According to r2SCAN, tetragonal Sc2CoZn [P4/mmm] has a maximum atomic magnetic moment μ_max of 1.38 μ_B, a magnetization of 0.00 T, a Fermi-level spin polarization magnitude of 0.00 % and an energy of the lowest non-ferromagnetic order relative to the ferromagnetic state of -12 meV per magnetic atom.
According to r2SCAN, hexagonal CoRh3Al10 [P63/mmc] has a density of 5.17 g/cm^3, an energy above the convex hull of competing phases of -17 meV per atom, an E_coh of 4.79 eV per atom and a DOS at EF of 0.10 per eV per atom.